DFT results

Fe-doped Σ3 (111)[1-10] symmetric tilt grain boundary of fcc Cu, site of lowest segregation energy, one solute atom per 0.66 nm² by DFT (r2SCAN) -> d_min(Fe-Cu) at the Fe solute 2.53 Å, atoms-in-molecules (AIM) charge of the Fe solute atom 0.43 e, m_Hirshfeld of the Fe solute 2.95 μ_B, Voronoi polyhedral volume of the Fe solute atom 11.6 Å3